Within r2SCAN, harmonic, Rb2LiGaF6 (#225) (element: Li) is found to have a lowest optical phonon at Γ (negative if imaginary) by r2SCAN of 111 cm⁻¹, a highest phonon at Γ without the LO shift by r2SCAN of 508 cm⁻¹, a lowest phonon among the waves that double the cell (negative if imaginary) by r2SCAN of 57 cm⁻¹, a most imaginary phonon (negative, or 0 if there is none) by r2SCAN of 0 cm⁻¹, a top of the phonon spectrum by r2SCAN of 508 cm⁻¹ and a mean phonon frequency by r2SCAN of 234 cm⁻¹.

Within DFT (r2SCAN), ordered Hf0.75Ti0.25 (#194) is found to have a volume of 21 Å³/atom.

Within strained cells' levels (r2SCAN, without spin-orbit coupling), BiSbSe3S (#8) (temperature: 600, bands: hse06, carriers: electrons, doping: 19) is found to have an electrons' deformation potential of 2.2 eV.

Within DFT (r2SCAN), the (11-1) surface of Pt3Si2 (#11) is found to have a surface energy of 1.1 J/m2.

Within strained cells' levels (r2SCAN, without spin-orbit coupling), Bi2Te3 (bismuth telluride) (#164) (temperature: 600, bands: hse06, carriers: holes, doping: 19) is found to have a holes' deformation potential of 4.1 eV.

rhombohedral Lu6MoO12 was studied in DFT (r2SCAN), where its energy of formation equals -3.5 eV/atom.

Within Boltzmann equation in PET-MAD, on a structure that the potential relaxed and DFT didn't, Cd2Pt3O8 (#166) (temperature: 300) is found to have a share of the lattice thermal conductivity that is tunnelling between modes at 300 K by the Boltzmann equation in a learned potential of 1.64 %, a share of the heat-carrying phonons' scattering that is by four-phonon collisions at 300 K by the Boltzmann equation in a learned potential of 5.0 %, a free path beyond which half of the heat is carried at 300 K by the Boltzmann equation in a learned potential of 65.8 nm, a lattice thermal conductivity along a at 300 K by the Boltzmann equation in a learned potential of 19.60 W/(m K), a lattice thermal conductivity along b at 300 K by the Boltzmann equation in a learned potential of 19.60 W/(m K) and a lattice thermal conductivity along c at 300 K by the Boltzmann equation in a learned potential of 8.89 W/(m K).

Within DFT (r2SCAN), the (11-23) surface of Bi3O3S (#148) (remark: perhaps lowered by a distortion) is found to have a surface energy of 0.3 J/m2.

Be4O3(SeO4) (#1) was studied in DFT (r2SCAN), where its volume equals 10 Å³/atom.

Within DFT (r2SCAN), Bi6IrO12 (#148) is found to have an energy of formation of -1.2 eV/atom.

Within strained cells' stresses (r2SCAN), ZrI2 (zirconium diiodide) (#31) (temperature: 900, bands: hse06, carriers: holes, doping: 19) is found to have a longitudinal modulus, as AMSET was given it of 32 GPa.

Within r2SCAN+rVV10, ordered SnTe0.2S0.8 (#36) (temperature: 300) is found to have a lattice thermal conductivity along c at 300 K by the Boltzmann equation in r2SCAN of 1.27 W/(m K).

Within r2SCAN+U, ZrWO4 (#166) is found to have a volume of 11 Å³/atom.

U8VMo2Tc (Pmmm) was studied in DFT-LDA, where its density equals 18.36 g/cm³, its energy above competing phases equals 28 meV/atom and its states at Fermi level equals 1.25 per eV per atom.

Within DFT (r2SCAN), Ag2SiS3 (#36) is found to have a net moment of 0.0 μB/atom.

Within DFT (r2SCAN), Rb2TlInSe4 (#121) is found to have a volume of 31 Å³/atom.

Within r2SCANh, Ga2Se5 (#87) is found to have an electronic permittivity of 8.73, a lowest optical vibration at Γ of 82 cm⁻¹ and a highest vibration at Γ, with the longitudinal shift of 295 cm⁻¹.

Within DFT (r2SCAN), the (201) surface of LuHO (lutetium oxyhydride) (#62) is found to have a surface energy of 0.9 J/m2.

BaAl3 (#194) was studied in r2SCAN, from the optical spectrum, where its plasma energy of the free electrons equals 3.93 eV.

Within HSEsol, AlAs (aluminum arsenide) is found to have a net moment of 0.0 μB/atom.

PtSe (#131) was studied in hybrid DFT (HSE06), where its energy of formation equals -0.5 eV/atom.

Within hybrid DFT (HSE06), Cs2Tl8Al10HfGe9O40 (#1) (remark: without LO-TO splitting) is found to have a top optical phonon of 977 cm-1.

W2C (Pbcn) was studied in DFT (r2SCAN), where its net moment equals 0.0 μB/atom.

Within r2SCAN with the gap of HSE06, with independent particles, AlBO3 (aluminum orthoborate) (#15) is found to have a highest principal long-wave refractive index of 1.72 and an energy of the single oscillator that stands for its dispersion of 16.2 eV.

The (101) surface of HgAl2Te4 (I-4) was studied in DFT (r2SCAN), where its surface energy equals 0.3 J/m2.

stannite Cu2ZnSiTe4 (I-42m) was studied in DFT (r2SCAN), where its electronic permittivity by r2SCAN equals 11.11.

Within r2SCAN+rVV10, ordered NiTe0.5S1.5 (#4) is found to have an energy of formation of -0.3 eV/atom.

Cs4Zn6Ga4SnBi12 (#217) was studied in DFT (r2SCAN), where its energy of formation equals -0.2 eV/atom.

LaHSe (#187) was studied in r2SCANh, where its computed least direct gap equals 3.34 eV, its density equals 6.08 g/cm³ and its energy above competing phases equals 18 meV/atom.

Si31C33 (#156) was studied in r2SCAN, of the electrons alone, at long wavelengths, where its birefringence equals 0.027 and its refractive index equals 2.578.

Within isotropic Eliashberg theory in PBEsol, MgNbB4 (#191) is found to have a superconducting temperature by isotropic Eliashberg theory of 3.2 K.

Cu3SiH (Pm-3m) (spin-orbit: if heavy) was studied in anisotropic Eliashberg theory in r2SCAN, where its superconducting temperature by anisotropic Eliashberg theory in r2SCAN, with any correction for spin-orbit coupling equals 3.0 K.